{"compound": "RhTa7Nb7ReO40", "space_group": "P1", "method": "r²SCANh", "theoretical bandgap [eV]": 2.28}